{"compound": "orthorhombic perovskite BiInO3 (010)", "space_group": "Pna2_1, #33", "system": "thickness t = 8.4 Å", "method": "DFT-PBEsol", "E_vac − E_CBM [eV]": 3.3}
{"compound": "InSb3S6", "space_group": "P2_1/m, #11", "system": "2D sheet, 1L", "method": "DFT (LDA)", "E_vac − E_CBM [eV]": 4.8}
{"compound": "YInGaN3", "space_group": "P21", "system": "(001) surface, 10.6 Å film", "method": "DFT-r2SCAN", "E_vac − E_CBM [eV]": 2.2}
{"compound": "CdZn2S2Se (11-20)", "space_group": "R3m, #160", "system": "thickness t = 7.9 Å", "method": "r2SCAN+D4", "E_vac − E_CBM [eV]": 3.7}
{"compound": "ordered PbSe0.5Te0.5 (100)", "space_group": "I4_1/amd, #141", "system": "thickness t = 12.6 Å", "method": "DFT-HSE06", "E_vac − E_CBM [eV]": 3.4}
{"compound": "PdSe (101)", "space_group": "P4_2/mmc, #131", "system": "thickness t = 6.3 Å", "method": "DFT-PBEsol", "E_vac − E_CBM [eV]": 5.0}
{"compound": "Sn3S5Se", "system": "point defect Bi(S) (site 2 of 2) in a sheet, on 1 of 20 sublattice sites", "method": "HISS", "remark": "doubtful", "E_vac − E_CBM [eV]": 5.7}
{"compound": "ordered Mg0.2Hg0.8S0.2Te0.8 (100)", "space_group": "I-4m2, #119", "system": "thickness t = 6.8 Å", "method": "DFT-HSE06", "E_vac − E_CBM [eV]": 4.2}
{"compound": "Ca2MgO3", "space_group": "P-3m1", "system": "(11-20) surface, 4.9 Å film", "method": "DFT-PBEsol", "E_vac − E_CBM [eV]": 2.0}
{"compound": "Zn2Cr3O8 (100)", "space_group": "C2/m, #12", "system": "thickness t = 9.5 Å", "method": "DFT-HSE06", "E_vac − E_CBM [eV]": 5.0}
{"compound": "Ti2SnPtSe8", "space_group": "C2/m, #12", "system": "2D sheet, 2 ML", "method": "r2SCAN+D3(BJ)", "E_vac − E_CBM [eV]": 5.5}
{"compound": "ordered HfSTe0.75Se0.25", "system": "2D sheet", "method": "DFT-HSE06", "E_vac − E_CBM [eV]": 4.7}